Formula & Case & Method & Remark & Result \\
\hline
otherwise clean InN(11-20) & reaction NH3(g) + Cl* → NH2* + HCl(g) (exchange with a surface group; the molecule's H atom bonds to the surface group's Cl atom, and the rest of the molecule stays on the surface) at a surface In atom, a neighbouring N bears H, 1.40 nm² cell & RPBE//r²SCAN+rVV10 & not checked against measurements; no saddle was found; the reference surface relaxed to a lower form; the surface rearranged as it relaxed & activation energy from the adsorbed state 2.42 eV \\
AlCl3 adsorbate on Al-terminated RuAl(100) bearing 13.0 F atoms nm⁻² & slab area 1.07 × 10⁻¹⁴ cm² per cell & rev-vdW-DF2 & this method missed its lab check on clean surfaces; the surface itself rearranges; the layer rearranges into a higher form than its reference, and a lower one may exist; it binds differently on the clean surface & adsorption energy difference from the bare surface (positive if weaker) 1.06 eV \\